Pt5Se6Te4 (P-1), neutral Pt vacancy (next to 6 Te), 30-atom cell, from the pure elements
functional: SevenNet-0 (machine-learned potential)
remark: doubtful: it includes the strain energy of another functional's geometry
defect formation enthalpy ΔH_f: 1.52 eV